First-principles data

r2SCAN run on InAl4BP6 [P3m1], lattice parameters set to InAl4BAs6 values finished: mean distance to the closest neighbouring atom = 2.370 angstrom, average distance from the P site to its first coordination shell = 2.428 angstrom
HSE06 run on SrVO2 [R-3m], on the lattice of CaVO2 finished: magnetic moment per atom = 0.75 μB per atom